DFT results

GFN1-xTB (tight binding) predicts that Al5 As2 P3 (space group I4̄m2, no. 119) (remark: without LO-TO splitting) has an ω_max(Γ) of 425 cm-1.